DFT results

With r²SCAN+rVV10, we obtain for a rhombohedral Pb<sub>2</sub>PoTe(11-20) slab [#166] a surface energy γ of 0.42 J m-2.
Calculations on Ta2SiC [P63/mmc] with DFT (r2SCAN) yield a crystal density of 12.17 g cm⁻³, a ΔE vs. competing phases of 68 meV atom⁻¹, a cohesive energy (E<sub>coh</sub>) of 7.62 eV atom⁻¹ and a DOS at the Fermi level of 0.28 per eV per atom.
With DFT (r2SCAN), we obtain for trigonal Li<sub>2</sub>SrSiO<sub>4</sub> [#152] a ΔE<sub>f</sub> of -2.90 eV atom⁻¹.
With hybrid DFT (HSE06), we obtain for ZnAl2Se2S2 [C2] a largest principal value of the lattice thermal conductivity tensor at 300 K (HSE06, phonon BTE) of 12.20 W/m-K.
With DFT (r2SCAN), we obtain for hexagonal LiCaPb [#187] a ΔE<sub>f</sub> of -0.60 eV atom⁻¹.
Calculations on chalcopyrite AgAlTe<sub>2</sub> with r²SCANh yield a total (electronic + ionic) dielectric constant of 9.0.
Calculations on monoclinic Na<sub>2</sub>Ni<sub>3</sub>O<sub>6</sub> [#12] with r²SCAN+U yield a compression modulus of 112 GPa.
Calculations on monoclinic Ag<sub>2</sub>MgSiSe<sub>3</sub>S [#7] (temperature: 300) with hybrid DFT (HSE06) yield a BTE-predicted c-direction phonon thermal conductivity κ<sub>ph</sub> at 300 K in HSE06 of 0.73 W/m-K.
With r²SCAN with the gap of HSE06, with independent particles, we obtain for chalcopyrite AgGaTe<sub>2</sub> a largest principal refractive index at 1550 nm of 3.12.
Calculations on beta-LiGaO<sub>2</sub> with r²SCAN+rVV10 yield a crystal density of 4.25 g cm⁻³, a ΔE vs. competing phases of -75 meV atom⁻¹ and a cohesive energy (E<sub>coh</sub>) of 4.84 eV atom⁻¹. When it is measured, the density is 4.187 g/cm³ (orthorhombic, point group mm2, single crystal).
Calculations on monoclinic Pr<sub>8</sub>Ru<sub>3</sub>Ir<sub>2</sub> [#12] with r²SCAN, with independent particles yield a film k at 365 nm of 3.05 and a film refractive index at 365 nm of 2.27.
With r²SCAN+rVV10, we obtain for tetragonal ordered CuGa<sub>0.5</sub>Al<sub>0.5</sub>Se<sub>2</sub> [#82] a compression modulus of 74 GPa.
With r²SCAN+U, we obtain for mcconnellite (CuCrO<sub>2</sub>) a crystal density of 5.62 g cm⁻³ and a ΔE vs. competing phases of -50 meV atom⁻¹.
Calculations on an aragonite-type LaBO<sub>3</sub>(211) slab with r²SCAN+rVV10 yield a surface energy γ of 1.06 J m-2.
With DFT (PBEsol), we obtain for FeSb4 [C2/m] (temperature: 300) a relative contribution of four-phonon processes to the scattering of heat-carrying modes at 300 K, from the Boltzmann transport equation with the PBEsol functional of 4.8 % and a thermal-conductivity-weighted median phonon mean free path Λ<sub>50</sub> at 300 K (Boltzmann transport, PBEsol) of 95.2 nm.
Calculations on rhombohedral ordered Hg<sub>0.5</sub>Zn<sub>0.5</sub>S [#160] with DFT (r2SCAN) yield a highest principal lattice thermal conductivity (LTC) at 300 K from an r2SCAN phonon BTE calculation of 1.96 W/m-K.
With DFT (r2SCAN), we obtain for a tetragonal Ni<sub>6</sub>GaAs(113) slab [#123] an electron work function of 4.67 eV.
Calculations on tetragonal TbScTe [#129] with r²SCAN+rVV10, for the best-conducting or the mean polarisation (remark: above a zero of ε1 at 0.78 eV that is too damped to count) yield an E<sub>pl</sub> of the lowest plasmon mode (best-conducting or average polarization) of 15.55 eV.
With DFT (r2SCAN), we obtain for orthorhombic ZnIn<sub>2</sub>GeN<sub>4</sub> [#31] (temperature: 300) a highest principal lattice thermal conductivity (LTC) at 300 K from an r2SCAN phonon BTE calculation of 36.83 W/m-K, an average LTC at 300 K excluding isotope scattering, from r2SCAN Boltzmann transport calculations of 34.59 W/m-K, a four-phonon scattering rate of heat-carrying phonons normalized to their total rate at 300 K (Boltzmann equation, r2SCAN functional) of 4.0 %, a phonon MFP at 50% of cumulative κ<sub>L</sub> at 300 K from the Boltzmann transport equation with r2SCAN of 259.8 nm, a κ<sub>ph</sub>,a (300 K, r2SCAN BTE) of 32.15 W/m-K and a b-axis κ<sub>l</sub> at T = 300 K obtained by solving the BTE with the r²SCAN functional of 31.81 W/m-K.
With hybrid DFT (HSE06), we obtain for orthorhombic Rb<sub>2</sub>Pd<sub>3</sub>S<sub>4</sub> [#70] a theoretical smallest valence-to-conduction band separation at the same k-point of 2.40 eV.
Calculations on a cubic Na<sub>6</sub>CaBr<sub>8</sub>(110) slab [#225] with DFT (r2SCAN) yield a surface energy γ of 0.28 J m-2.
Calculations on a monoclinic Pd<sub>5</sub>Te<sub>2</sub>(010) slab [#12] with r²SCAN+rVV10 yield a surface energy γ of 0.96 J m-2.
Calculations on a monoclinic In<sub>2</sub>Ta<sub>3</sub>Cl<sub>9</sub>(11-1) slab [#12] with DFT (r2SCAN) yield a valence band maximum below the vacuum level of 4.65 eV.
Calculations on trigonal ThCu<sub>2</sub>P<sub>2</sub> [#164] with hybrid DFT (HSE06) yield a theoretical smallest valence-to-conduction band separation at the same k-point of 1.10 eV, a bandgap calculated with spin–orbit coupling (SOC) of 0.52 eV, a crystal density of 7.67 g cm⁻³ and a ΔE vs. competing phases of -60 meV atom⁻¹.